{"formula": "C2MoV", "sg": "R3m, no. 160", "xc": "SevenNet-0 (machine-learned potential)", "softest optical mode frequency at q = 0 (negative if unstable) [1/cm]": 84.44}
{"formula": "AsCaMgPSr", "sg": "Cmc21, no. 36", "case": "at 1.5 GPa", "xc": "MACE-MPA-0 (machine-learned potential)", "softest optical mode frequency at q = 0 (negative if unstable) [1/cm]": 76.17}
{"formula": "YRu2Ga2B", "sg": "P4/mmm", "xc": "DFT (PBEsol)", "softest optical mode frequency at q = 0 (negative if unstable) [1/cm]": 76.95, "phonon resistivity ρ_ph perpendicular to c at T = 300 K [uOhm cm]": 28.69, "phonon-induced electrical resistivity in the c direction at 300 K [uOhm cm]": 28.18, "electron-phonon coupling parameter": 0.264, "electron mean free path (EMFP) at 300 K [nm]": 8.164}
{"formula": "WNi3", "sg": "I4/mmm", "xc": "GAM", "softest optical mode frequency at q = 0 (negative if unstable) [1/cm]": 193.1}
{"formula": "Ga2Os", "sg": "I4/mmm, no. 139", "xc": "DFT (PBEsol)", "softest optical mode frequency at q = 0 (negative if unstable) [1/cm]": 158.0}
{"formula": "Pb2Nb2O7", "sg": "C2/m", "xc": "optPBE-vdW", "remark": "doubtful: it relaxed to a cell whose proportions differ from the given one's by over 8%", "softest optical mode frequency at q = 0 (negative if unstable) [1/cm]": -42.58}
{"formula": "BGaInP3", "sg": "P63mc, no. 186", "case": "-2% biaxial strain in the (0001) plane", "xc": "r2SCAN meta-GGA", "softest optical mode frequency at q = 0 (negative if unstable) [1/cm]": 41.76}
{"formula": "AuF2", "sg": "Cmce", "case": "+2% uniaxial strain along [001]", "xc": "rVV10", "softest optical mode frequency at q = 0 (negative if unstable) [1/cm]": 49.38}
{"formula": "L12 Ir3Ta", "sg": "Pm-3m, no. 221", "case": "at 6 GPa", "xc": "PET-MAD-S 1.6 (machine-learned potential)", "softest optical mode frequency at q = 0 (negative if unstable) [1/cm]": 142.7}
{"formula": "CdHgS4Zn2", "sg": "P-42m, no. 111", "case": "+3.6% shear strain between [110] and [001]", "xc": "DFT (PBEsol)", "softest optical mode frequency at q = 0 (negative if unstable) [1/cm]": 41.23}
{"formula": "AsClSr2", "sg": "R-3m, no. 166", "case": "+3% biaxial strain in the (0001) plane, other dimensions held", "xc": "r2SCAN meta-GGA", "softest optical mode frequency at q = 0 (negative if unstable) [1/cm]": 62.65, "average high-frequency dielectric constant": 4.874, "direction-averaged n(0)": 2.208}
{"formula": "Al2C2Ca", "sg": "P-3m1, no. 164", "xc": "DFT (PBEsol)", "softest optical mode frequency at q = 0 (negative if unstable) [1/cm]": 201.6}
{"formula": "ordered In0.25Al0.75Sb", "sg": "Pmm2, no. 25", "case": "-0.8% uniaxial strain along [100]", "xc": "r2SCAN meta-GGA", "softest optical mode frequency at q = 0 (negative if unstable) [1/cm]": 48.10, "average high-frequency dielectric constant": 11.08, "direction-averaged n(0)": 3.328}
{"formula": "TaNbO2Br4I2", "sg": "Cm", "case": "+1.6% uniaxial strain along [001]", "xc": "rVV10", "softest optical mode frequency at q = 0 (negative if unstable) [1/cm]": -88.03}
{"formula": "CaYZn", "sg": "I4mm, no. 107", "xc": "HSE06 hybrid DFT", "softest optical mode frequency at q = 0 (negative if unstable) [1/cm]": 119.9}
{"formula": "NbSSe3W", "sg": "P3m1, no. 156", "case": "+1.6% biaxial strain in the (0001) plane, other dimensions held", "xc": "rVV10", "softest optical mode frequency at q = 0 (negative if unstable) [1/cm]": 19.18}
{"formula": "O4SnZr", "sg": "Cmmm, no. 65", "xc": "r2SCAN meta-GGA", "softest optical mode frequency at q = 0 (negative if unstable) [1/cm]": 124.1, "orientation-averaged phonon thermal conductivity at 300 K [W/m·K]": 29.72, "isotropic average of the lattice thermal conductivity tensor at 300 K in the absence of isotopic disorder [W/m·K]": 30.56}
{"formula": "Cl6INa", "sg": "R-3, no. 148", "xc": "DFT (PBEsol)", "remark": "doubtful", "softest optical mode frequency at q = 0 (negative if unstable) [1/cm]": 66.03}
{"formula": "calcium zirconium trioxide (CaZrO3)", "sg": "R-3c, no. 167", "case": "on the lattice of SrZrO3", "xc": "r2SCAN+D3(BJ)", "softest optical mode frequency at q = 0 (negative if unstable) [1/cm]": -128.1, "average high-frequency dielectric constant": 4.245, "direction-averaged n(0)": 2.060, "Δn (n_e − n_o)": -0.046, "experimental value": "unstrained CaZrO3 (orthorhombic perovskite, Pnma): refractive index 2.05 (at 589 nm, least principal value)"}
{"formula": "Au3RbSi", "sg": "R3m, no. 160", "xc": "N12", "softest optical mode frequency at q = 0 (negative if unstable) [1/cm]": 35.85}
{"formula": "Ag3NaSe4Zr", "sg": "P-43m, no. 215", "case": "-2% biaxial strain in the (111) plane", "xc": "DFT (PBEsol)", "softest optical mode frequency at q = 0 (negative if unstable) [1/cm]": 37.46, "average high-frequency dielectric constant": 6.080, "direction-averaged n(0)": 2.466}
{"formula": "ditungsten nitride (W2N)", "sg": "R-3m, no. 166", "case": "at 8 GPa", "xc": "HISS+SOC", "softest optical mode frequency at q = 0 (negative if unstable) [1/cm]": 102.2}
{"formula": "cyclohexaselenium (elemental selenium)", "case": "at 6 GPa", "xc": "DFT-LDA", "softest optical mode frequency at q = 0 (negative if unstable) [1/cm]": 108.1}
{"formula": "Mn2Se4Sn", "sg": "Cmmm, no. 65", "case": "on the lattice of Mn2SnS4", "xc": "DFT (PBEsol)", "softest optical mode frequency at q = 0 (negative if unstable) [1/cm]": 60.49}
{"formula": "S2TeZn3", "sg": "I-4m2, no. 119", "xc": "Stillinger-Weber (force field)", "softest optical mode frequency at q = 0 (negative if unstable) [1/cm]": 90.07}
{"formula": "AgNi2Zn", "sg": "P4/mmm, no. 123", "xc": "DFT (PBEsol)", "softest optical mode frequency at q = 0 (negative if unstable) [1/cm]": 135.1}
{"formula": "MgPd2Pt", "sg": "P4/mmm, no. 123", "case": "+1% biaxial strain in the (001) plane", "xc": "r2SCAN meta-GGA", "softest optical mode frequency at q = 0 (negative if unstable) [1/cm]": 120.3}
{"formula": "Co2Cu2In2TiZr", "sg": "P-4m2, no. 115", "case": "+1.6% biaxial strain in the (110) plane", "xc": "DFT (PBEsol)", "softest optical mode frequency at q = 0 (negative if unstable) [1/cm]": 60.40}
{"formula": "NaTe", "sg": "P-1", "xc": "DFT (PBEsol)", "softest optical mode frequency at q = 0 (negative if unstable) [1/cm]": 61.24}
{"formula": "B2NSb", "sg": "R3m, no. 160", "xc": "DFT (PBEsol)", "softest optical mode frequency at q = 0 (negative if unstable) [1/cm]": -192.1}
{"formula": "Nb2WZr", "sg": "Fm-3m, no. 225", "xc": "MACE-MPA-0 (machine-learned potential)", "softest optical mode frequency at q = 0 (negative if unstable) [1/cm]": 99.57}
{"formula": "tetragonal scheelite bismuth vanadium tetraoxide", "sg": "I41/a, no. 88", "xc": "DFT (PBEsol)", "softest optical mode frequency at q = 0 (negative if unstable) [1/cm]": 69.81}